Compound & Space group & System & Theory & Chemical isomer shift of antimony with respect to InSb [mm/s] & Signed quadrupole coupling constant (QCC) of Sb [mm/s] & Electric field gradient V_zz at Sb [×10²¹ V/m²] & η of the EFG at Sb \\
\hline
Ti₂Sb & Pnma & 121Sb Mössbauer spectroscopy & r²SCAN & 2.26 & -2.15 & 4.91 & 0.69 \\
YZrSb & P4/nmm & 121Sb Mössbauer spectroscopy & r2SCAN+rVV10 & 2.18 & 0.04 & -0.101 & 0.00 \\
RbZn₄SbO₇ & P6₃mc & 121Sb Mössbauer spectroscopy & r²SCAN & 7.74 & -0.28 & 0.63 & 0.00 \\
Ho₅Ni₂Sb & I4/mcm & 121Sb Mössbauer spectroscopy & r²SCAN & 1.81 & -0.28 & 0.64 & 0.00 \\
Ag₂SbBS₄ & Pmn2₁ & 121Sb Mössbauer spectroscopy & r²SCAN & -5.76 & 8.32 & -19.0 & 0.03 \\
Au₃SnSb & P2₁/m & 121Sb Mössbauer spectroscopy & r2SCAN+rVV10 & -0.70 & 7.27 & -16.6 & 0.82 \\
double perovskite Ca₂ScSbO₆ & - & 121Sb Mössbauer spectroscopy & r²SCAN & 8.49 & 0.61 & -1.39 & 0.79 \\
PaUSbN₂ & I4mm & 121Sb Mössbauer spectroscopy & r²SCAN & 0.81 & 2.33 & -5.31 & 0.12 \\
samsonite (Ag₄MnSb₂S₆) & - & 121Sb Mössbauer spectroscopy & r²SCAN & -4.20 & 10.70 & -24.4 & 0.18 \\
Rh6Zn5Sb & Immm & 121Sb Mössbauer spectrum & r²SCAN & 3.53 & 0.89 & -2.03 & 0.29 \\
K₂CeSb₂S₆ & C2/m & 121Sb Mössbauer spectroscopy & r2SCAN+rVV10 & -8.56 & -1.05 & 2.40 & 0.70 \\
Mn4SiSb2 & I4/mcm & 121Sb Mössbauer spectrum & r²SCAN & 0.14 & -4.60 & 10.5 & 0.92 \\